Calculated properties

Compound & Symmetry & Method & Formation energy [eV/atom] & experiment \\
\hline
La4Nb4W5O27 & P-3c1 & DFT (r2SCAN) & -2.84 & - \\
RuOsB4 & P-6m2 & DFT (r2SCAN) & -0.26 & - \\
GaSCl & #31 & HSE06+D3 & -1.06 & - \\
BaCd$_{2}$As$_{2}$ & #62 & HSE06+D3 & -0.74 & - \\
CsHf$_{2}$Zr$_{4}$As$_{3}$Te$_{6}$ & #12 & DFT (r2SCAN) & -1.22 & - \\
Heusler-type Mn$_{3}$Si & - & DFT (r2SCAN) & -0.20 & formation enthalpy = -0.35451 eV/atom \\
Hg$_{2}$Ga$_{3}$ & #220 & DFT (r2SCAN) & 0.18 & - \\
MgAl$_{2}$S$_{4}$ & #74 & DFT (r2SCAN) & -1.36 & - \\
AgInTeSe & #24 & r2SCAN+rVV10 & -0.40 & - \\
AcHO & #216 & DFT (r2SCAN) & -2.35 & - \\
Cu2SiS3 & Imm2 & DFT (r2SCAN) & -0.54 & - \\
Pt4ZnB2 & P-3m1, #164 & DFT (r2SCAN) & -0.28 & - \\
MgHgS$_{2}$ & #12 & hybrid DFT (HSE06) & -0.86 & - \\
MgSn$_{6}$Ge$_{7}$Te$_{14}$ & #146 & r2SCAN+rVV10 & -0.19 & - \\
Al$_{2}$WO$_{6}$ & #136 & r2SCAN+U & -2.86 & - \\
AgCu$_{3}$O$_{2}$ & #214 & r2SCAN+U & -0.48 & - \\